Calculations on tetragonal La2In8Al [P4/mmm] with r²SCAN yield an Im ε_inter at ħω = 0.5 eV of 118, an Im ε_inter at ħω = 0.75 eV of 71, an Im ε_inter at ħω = 1 eV of 49, an Im ε_inter at ħω = 1.25 eV of 39, an Im ε_inter at ħω = 1.5 eV of 31 and an Im ε_inter at ħω = 2 eV of 19. Calculations on triclinic C10H17Cl3CuN4O [P-1] with HSE yield a calculated direct gap E_g^dir of 3.21 eV.